First-principles data

Within PET-OMATPES, in a cluster expansion on structures that the potential relaxed and DFT didn't, Pd21Rh3Y8 (#123) (pair: Pd Rh) is found to have an ordering energy by a learned potential's cluster expansion of 9 meV per atom.